Within r2SCAN meta-GGA, indium monoantimonide (InSb) in F4̄3m (in shear on (111) along [11-2], other stresses relaxed) is found to have a length of the most stretched In–Sb bond at 38.5% shear strain of 2.914 Å.